compound & space group & functional & maximum local magnetic moment [Bohr magnetons] & saturation magnetization [T] & energy of the lowest non-ferromagnetic order relative to the ferromagnetic state [meV per magnetic atom] \\
\hline
NaFe(PO4)F & C2/c & r2SCAN+U & 4.04 & 0.00 & -48.7 \\